At the hybrid DFT (HSE06) level, Sc on Zr's site next to a vacancy of O in monoclinic ZrO2 (P21/c) (charge 0, spin 1/2, on the O site with 3 Zr at a mean 2.09 Å, about C1 symmetry, nucleus: Zr with 6 O at 2.04 to 2.26 Å, with the most spin) (remark: hardly checked against measurements for such a metal; much of the isotropic part may be the PAW potential's error; the isotropic part is numerically unsure by about 3 MHz; the orbital term is left out, and may be large; the isotropic part lacks core polarization) shows an a<sub>iso</sub>(⁹¹Zr) of -84.8 MHz.